Calculated properties

When C migration by the interstitial mechanism in zinc-blende GaP (F-43m) (path: the lowest for long-range travel, charge +2) is calculated with hybrid DFT (HSE06) (remark: not checked against measurements), the lowest principal value of the migration dipole tensor, P_saddle − ⟨P_ground⟩ with the ground state averaged over its orientations (positive when it dilates the lattice) is -5.0 eV, the middle eigenvalue of ΔP = P_saddle − ⟨P_ground state⟩, with ⟨ ⟩ the average over orientations (positive for lattice expansion) is 2.9 eV and the largest principal value of the saddle-point elastic dipole tensor relative to the orientationally averaged ground-state dipole tensor (positive for lattice expansion) is 8.8 eV.